hydroxyl-covered anatase TiO2(001) with a terminal OH density of 4.7 × 10¹⁴ cm⁻², Ti atom (in C9H21O3Ti; bonded to 3 O, and to 2 O of the surface) of the adsorbed product of the step O-H* + Ti(OiPr)4 → O-Ti(OiPr)3* + iPrOH, coverage = 0.78/nm2 by PBEsol ΔSCF on r²SCAN+rVV10 geometries (remark: its lab check passed, but had no case like this; the real surface's full reconstruction is left out; the product may have lower forms; less sure for a transition metal in a compound) => Ti 2p3/2 relative binding energy (substrate line set to zero) -0.88 eV
clean C54-TiSi2(001), surface Ti atom (bonded to H and 8 Si, and to Ge of the adsorbate; level with the adsorbate-free surface's top heavy atom) beside reacted GeH4 (split into GeH3 (on Si and Ti) and H (on Si and Ti)), coverage = 0.64/nm2 by r²SCAN ΔSCF on r²SCAN+rVV10 geometries (remark: its lab check passed, but had no case like this; the thin slab distorts; the surface is metastable, as it has a lower form; other products may be lower) => Ti 2p3/2 relative binding energy (substrate line set to zero) 0.37 eV, ΔBE_initial(Ti 2p3/2) vs. substrate peak 0.69 eV, final-state contribution to the Ti 2p3/2 core-level shift relative to the substrate peak -0.32 eV
bare TiN(100) surface, surface Ti atom (bonded to 5 N, and to N of the adsorbate; 0.1 Å above the adsorbate-free surface's top heavy atom) beside the adsorbed product of the step HfCp(NMe2)3 → Hf(C5H5)(NMe2)2* + NMe2*, coverage = 0.86/nm2 by r²SCAN ΔSCF on r²SCAN+rVV10 geometries (remark: its lab check passed, but had no case like this; the program warned about the relaxation's electronic state; the product may have lower forms) => Ti 2p3/2 relative binding energy (substrate line set to zero) 0.50 eV, ΔBE_initial(Ti 2p3/2) vs. substrate peak 0.49 eV, final-state contribution to the Ti 2p3/2 core-level shift relative to the substrate peak 0.01 eV
a-InGaZnO4 with OH coverage of 6.9 nm⁻², Ti atom (in Cl3Ti; bonded to 3 Cl, and to 2 O of the surface) of the adsorbed product of the step O-H* + TiCl4 → O-TiCl3* + HCl, coverage = 0.86/nm2 by HSE06 ΔSCF on r²SCAN+rVV10 geometries (remark: not checked against measurements; one small patch, and a learned potential made the glass; the surface is metastable, as it has a lower form; the product may have lower forms; less sure, as electrons probably drifted into a level that the hole pulls down; less sure for a transition metal in a compound) => Ti 2p3/2 CLS relative to Ti coordinated to 4 Cl in an isolated TiCl4 molecule -2.08 eV